Calculated properties

## Mn occupying an Al site at the coincidence-site-lattice Σ3 (112)[1-10] symmetric tilt boundary in L1_2 Al3Sc, Γ = 1/1.64 atoms/nm²
DFT (PBEsol) results
remark: not checked against measurements
solute binding energy at the most stable site relative to a substitutional site in bulk Al3Sc, negative if bound: 0.07 eV